Calculated properties

Calculations on Al₃Os₂ [I4/mmm, No. 139] with LAK (remark: not checked against measurements) yield a Fermi surface area summed over both spins of 19.0 Å⁻², a mean Fermi velocity of 6.17 ×10⁵ m/s and a density of states at the Fermi level of 0.299 states/(eV atom).
Calculations on Cu₃Sn [P6₃/mmc, No. 194] with HSE (remark: not checked against measurements) yield a Fermi surface area summed over both spins of 30.6 Å⁻², a mean Fermi velocity of 12.9 ×10⁵ m/s and a density of states at the Fermi level of 0.210 states/(eV atom).
With RPBE, we obtain for Cu₂Si₂Y [I4/mmm, No. 139] (remark: not checked against measurements) a Fermi surface area summed over both spins of 18.5 Å⁻², a mean Fermi velocity of 7.81 ×10⁵ m/s and a density of states at the Fermi level of 0.254 states/(eV atom).
With RPBE, we obtain for Mg₂Ni₃P [R3̄m, No. 166] (remark: not checked against measurements) a Fermi surface area summed over both spins of 28.7 Å⁻², a mean Fermi velocity of 4.94 ×10⁵ m/s and a density of states at the Fermi level of 0.587 states/(eV atom).
With GGA-PBEsol, we obtain for SiTa₂ [I4/mcm, No. 140] (remark: not checked against measurements) a Fermi surface area summed over both spins of 17.8 Å⁻², a mean Fermi velocity of 4.18 ×10⁵ m/s and a density of states at the Fermi level of 0.494 states/(eV atom).
Calculations on Si₂Zr [Cmcm, No. 63] with TASK (remark: not checked against measurements) yield a Fermi surface area summed over both spins of 12.3 Å⁻², a mean Fermi velocity of 7.40 ×10⁵ m/s and a density of states at the Fermi level of 0.181 states/(eV atom).
With r²SCAN, we obtain for Heusler MgNi2In [Fm-3m] (remark: not checked against measurements) a Fermi surface area summed over both spins of 40.4 Å⁻², a mean Fermi velocity of 6.76 ×10⁵ m/s and a density of states at the Fermi level of 0.558 states/(eV atom).
Calculations on InLi₂Pd [F4̄3m, No. 216] with RPBE (remark: not checked against measurements) yield a Fermi surface area summed over both spins of 32.3 Å⁻², a mean Fermi velocity of 9.15 ×10⁵ m/s and a density of states at the Fermi level of 0.391 states/(eV atom).
Calculations on HfMo2 [Fd-3m] with RPBE (remark: not checked against measurements) yield a Fermi surface area summed over both spins of 25.0 Å⁻², a mean Fermi velocity of 6.05 ×10⁵ m/s and a density of states at the Fermi level of 0.518 states/(eV atom).
With RPBE, we obtain for ε1-Cu₃Ge [Pmmn, No. 59] (a < b setting) (remark: not checked against measurements) a Fermi surface area summed over both spins of 30.2 Å⁻², a mean Fermi velocity of 8.95 ×10⁵ m/s and a density of states at the Fermi level of 0.290 states/(eV atom).
With GGA-PBEsol, we obtain for fcc Ca [Fm3̄m, No. 225] (remark: not checked against measurements) a Fermi surface area summed over both spins of 24.3 Å⁻², a mean Fermi velocity of 4.21 ×10⁵ m/s and a density of states at the Fermi level of 1.62 states/(eV atom).
With r²SCAN + spin-orbit coupling, we obtain for Al₅W [P6₃22, No. 182] (remark: not checked against measurements) a Fermi surface area summed over both spins of 12.4 Å⁻², a mean Fermi velocity of 8.10 ×10⁵ m/s and a density of states at the Fermi level of 0.153 states/(eV atom).
With RPBE, we obtain for Cu3Au-type InMg₃ (remark: not checked against measurements) a Fermi surface area summed over both spins of 33.5 Å⁻², a mean Fermi velocity of 11.8 ×10⁵ m/s and a density of states at the Fermi level of 0.428 states/(eV atom).
Calculations on B₄Ti₃ [Immm, No. 71] with r²SCAN + spin-orbit coupling (remark: not checked against measurements) yield a Fermi surface area summed over both spins of 21.8 Å⁻², a mean Fermi velocity of 4.77 ×10⁵ m/s and a density of states at the Fermi level of 0.297 states/(eV atom).
With LAK, we obtain for Ta2N [P-3m1] (remark: not checked against measurements) a Fermi surface area summed over both spins of 31.7 Å⁻², a mean Fermi velocity of 8.14 ×10⁵ m/s and a density of states at the Fermi level of 0.364 states/(eV atom).
With GGA-PBEsol, we obtain for Au₂Si₂Y [I4/mmm, No. 139] (remark: not checked against measurements) a Fermi surface area summed over both spins of 18.5 Å⁻², a mean Fermi velocity of 8.50 ×10⁵ m/s and a density of states at the Fermi level of 0.256 states/(eV atom).
With r²SCAN, we obtain for ScGe2 [Cmcm] (remark: not checked against measurements) a Fermi surface area summed over both spins of 23.8 Å⁻², a mean Fermi velocity of 8.22 ×10⁵ m/s and a density of states at the Fermi level of 0.366 states/(eV atom).
With RPBE, we obtain for NiAs-type IrSn (remark: not checked against measurements) a Fermi surface area summed over both spins of 26.8 Å⁻², a mean Fermi velocity of 8.56 ×10⁵ m/s and a density of states at the Fermi level of 0.415 states/(eV atom).
With TASK, we obtain for CaCu5-type Cu₅La (remark: not checked against measurements) a Fermi surface area summed over both spins of 30.6 Å⁻², a mean Fermi velocity of 5.97 ×10⁵ m/s and a density of states at the Fermi level of 0.578 states/(eV atom).
With r²SCAN + spin-orbit coupling, we obtain for AsCu₂ [P4/nmm, No. 129] (remark: not checked against measurements) a Fermi surface area summed over both spins of 29.3 Å⁻², a mean Fermi velocity of 8.38 ×10⁵ m/s and a density of states at the Fermi level of 0.320 states/(eV atom).
Calculations on Ni3Si [Pm-3m] with r²SCAN (remark: not checked against measurements) yield a Fermi surface area summed over both spins of 12.7 Å⁻², a mean Fermi velocity of 1.89 ×10⁵ m/s and a density of states at the Fermi level of 0.555 states/(eV atom).
With LAK, we obtain for B2 AlOs (remark: not checked against measurements) a Fermi surface area summed over both spins of 54.1 Å⁻², a mean Fermi velocity of 8.36 ×10⁵ m/s and a density of states at the Fermi level of 0.611 states/(eV atom).
With LAK, we obtain for CsCl-type InPd (remark: not checked against measurements) a Fermi surface area summed over both spins of 33.5 Å⁻², a mean Fermi velocity of 12.2 ×10⁵ m/s and a density of states at the Fermi level of 0.295 states/(eV atom).
Calculations on L21 AlNi₂V with GGA-PBEsol (remark: not checked against measurements; the lattice has imaginary phonons at 295 K in one or more functionals) yield a Fermi surface area summed over both spins of 30.0 Å⁻², a mean Fermi velocity of 2.64 ×10⁵ m/s and a density of states at the Fermi level of 0.881 states/(eV atom).